Simulation summary

## N on Si's site near the interface of SiO2 on Si0.75Ge0.25(001) strained to Si, 8.1 Å into the Si0.75Ge0.25 from interface 1
DFT-HSE06 results
remark: one site in one model; shallow levels aren't counted
stable charge with the Fermi level at the VBM of Si0.75Ge0.25: 1 e
stable charge with the Fermi level at the CBM of Si0.75Ge0.25: -1 e

## interstitial H near the interface of HfO2/SiO2 on Si0.75Ge0.25(001) strained to Si, 0.6 Å into the Si0.75Ge0.25 from interface 1, the upper (001) face of Si0.75Ge0.25 against SiO2, bonded to 2 Si at charge +1, bonded to 1 Si at charge -1
DFT-HSE06 results
remark: one site in one model; shallow levels aren't counted; its rebonding leaves an atom further out short of a bond
stable charge with the Fermi level at the VBM of Si0.75Ge0.25: 1 e
stable charge with the Fermi level at the CBM of Si0.75Ge0.25: -1 e